* tetragonal rutile tin dioxide, Hg-on-Sn substitution, charge 0, spin 1, about D2h symmetry, nucleus: Sn with 6 O at 2.05 to 2.07 Å, 3.75 Å from the atom with the most spin, mean of 4 alike: HSE06 (remark: the isotropic part lacks core polarization) smallest-magnitude principal value of the ¹¹⁹Sn hyperfine tensor 50.1 MHz, intermediate-magnitude principal component of the tin-119 hyperfine interaction 54.4 MHz, principal ¹¹⁹Sn hyperfine coupling constant of largest magnitude 55.3 MHz